Computed values

tetragonal calcium thioaluminate (CaAl2S4) (P-42m) was studied in LDA (remark: without LO-TO splitting), where its ω_max(Γ) equals 499 cm^-1.
tetragonal Ta3Cr intermetallic (P4/mmm) (biaxial ε_∥ = +1%, (100) plane) was studied in PBEsol (remark: without LO-TO splitting), where its ω_max(Γ) equals 254 cm^-1.
MgYNO (P4/mmm) was studied in PBEsol (remark: without LO-TO splitting), where its ω_max(Γ) equals 518 cm^-1.
Within HSE06, tetragonal HfPtO4 (hafnium platinum oxide) (I4_1md) (at the lattice parameters of GePtO4) (remark: without LO-TO splitting) is found to have an ω_max(Γ) of 1004 cm^-1.
hexagonal W3Te4 (tungsten telluride) (P6_3/m) was studied in PBEsol (remark: without LO-TO splitting), where its ω_max(Γ) equals 205 cm^-1.
Within EAM (force field), orthorhombic TaAgAl intermetallic (Imma) (remark: without LO-TO splitting) is found to have an ω_max(Γ) of 417 cm^-1.
Within SevenNet-l3i5 (machine-learned potential), Na2MgZrTe4 (P2/m) (remark: without LO-TO splitting) is found to have an ω_max(Γ) of 197 cm^-1.
orthorhombic VW2C2Si (Amm2) was studied in MACE-MPA-0 (machine-learned potential) (remark: without LO-TO splitting), where its ω_max(Γ) equals 551 cm^-1.
Within PBEsol, orthorhombic RbSi2N2I3 (Pmmn) (remark: without LO-TO splitting) is found to have an ω_max(Γ) of 927 cm^-1.
Within SevenNet-l3i5 (machine-learned potential), cubic Li6AsO5I (F-43m) (remark: without LO-TO splitting) is found to have an ω_max(Γ) of 766 cm^-1.
Within rVV10, ScBiO2I2 (P4mm) (on the lattice of YBiO2I2) (remark: without LO-TO splitting) is found to have an ω_max(Γ) of 430 cm^-1.
Within PBEsol, rhombohedral In2BiS (indium bismuth sulfide) (R-3m) (remark: without LO-TO splitting) is found to have an ω_max(Γ) of 129 cm^-1.